DFT results

Task: estimate the r²SCAN result for PbPdC$_{2}$O$_{6}$ (No. 2).
Answer: heat of formation -1.23 eV atom⁻¹

Task: estimate the linear response in PBEsol result for Pb2InTe3 (P-3m1).
Answer: dimensionless e-ph coupling constant 0.98

Task: estimate the r²SCAN result for MgLi$_{6}$O$_{4}$ (No. 137).
Answer: density ρ 2.21 g cm⁻³, decomposition energy ΔE$_{d}$ (compound minus competing phases) 19 meV per atom and crystal binding energy relative to isolated atoms 4.19 eV atom⁻¹

Task: estimate the r2SCAN+rVV10 result for bismuth oxyselenide (No. 139) (remark: without LO-TO splitting).
Answer: highest phonon wavenumber at q = 0 (without LO–TO splitting) 441 1/cm

Q: What does r²SCAN give for Al$_{3}$In$_{3}$Si$_{5}$O$_{16}$ (No. 4)?
A: The density ρ is 3.23 g cm⁻³ and the crystal binding energy relative to isolated atoms is 5.94 eV atom⁻¹.

Q: What does r2SCAN+rVV10 give for sodium triselenide (No. 36)?
A: The V/N is 24.1 A^3/atom.

Task: estimate the r²SCAN result for NiCaN$_{2}$ (No. 38).
Answer: V/N 11.7 A^3/atom

Task: estimate the r2SCAN+rVV10 result for Cs2Se (Pnma).
Answer: static relative permittivity 8.6

Task: estimate the r²SCAN result for OsP3 (Pnma).
Answer: maximum local magnetic moment 0.39 μ_B, volume magnetization μ$_{0M}$ 0.00 T, magnitude of the spin polarisation P at the Fermi energy 0.0 % and energy advantage of parallel spin alignment over the best alternative arrangement -13 meV per magnetic atom

Task: estimate the r²SCAN result for HgPt$_{2}$Ca$_{2}$ (No. 71).
Answer: density ρ 10.01 g cm⁻³, decomposition energy ΔE$_{d}$ (compound minus competing phases) -28 meV per atom, crystal binding energy relative to isolated atoms 4.08 eV atom⁻¹ and density of states at the Fermi energy 0.42 per eV per atom

Q: What does r²SCAN give for MgIr4Al3 (P4/mmm)?
A: The electron-phonon resistivity at 300 K is 1.6 μΩ-cm.

Task: estimate the r2SCAN+rVV10 result for Pd$_{3}$Cs$_{2}$Te$_{4}$ (No. 69).
Answer: lowest optic-mode frequency ω$_{opt}$,min 43 1/cm and wavenumber of the highest vibrational mode at the Brillouin zone center with TO–LO splitting 213 1/cm

Q: What does r2SCAN+rVV10 give for GaF$_{2}$ (No. 51)?
A: The heat of formation is -2.46 eV atom⁻¹.

Q: What does r2SCAN, averaged at 300 K give for GaSnO(BO3) (Pnma)?
A: The direction-averaged hole mass is 1.79 m0.

Q: What does an optimally tuned hybrid with spin-orbit coupling give for RaHgTeS (Cmc21)?
A: The calculated band-gap energy is 1.54 eV.

Q: What does phonons alone in r2SCAN, at 300 K give for Sc$_{3}$Sb$_{2}$S (No. 164)?
A: The electron MFP at 300 K from r²SCAN is 6.7 nm.

Task: estimate the Boltzmann transport in two models of scattering (r2SCAN's bands fitted to HSE06's, with spin-orbit coupling) result for lead(II) telluride (No. 194) (temperature: 600, bands: hse06, doping: 20).
Answer: two-signed Seebeck coefficient at 600 K -1 μV K⁻¹

Task: estimate the r²SCAN result for TlAu$_{2}$Li$_{3}$ (No. 123).
Answer: calculated band-gap energy 0.00 eV

Task: estimate the HSE06+D3 result for 2H-GeSi.
Answer: heat of formation 0.03 eV atom⁻¹

Q: What does GGA-PBE give for CuMgLiSi$_{2}$ (No. 160)?
A: The heat of formation is -0.06 eV atom⁻¹.

Q: What does HSE give for PdK$_{3}$F$_{5}$ (No. 127)?
A: The calculated minimum direct energy gap is 4.70 eV.

Q: What does r²SCAN give for BiHgLi$_{5}$ (No. 160) (wavelength: 555, thickness: 10)?
A: The minimum principal-axis plasma energy ħω_p,min is 2.36 eV, the ratio of the second-largest to the largest principal plasma energy is 1, the reflectance at 555 nm is 37 %, the localized surface plasmon resonance quality factor −ε$_{1}$/ε$_{2}$ at 555 nm is 0.00, the L* value is 68 and the CIELAB red–green component is 8.

Q: What does Boltzmann equation in PBEsol give for WRaO$_{4}$ (No. 88) (temperature: 600)?
A: The average κ$_{L}$ (PBEsol, 600 K) is 1.04 W/m·K.

Q: What does anisotropic Eliashberg theory in PBEsol give for BeHfB (No. 47)?
A: The T$_{c}$ obtained by solving the anisotropic Eliashberg equations is 1.5 K.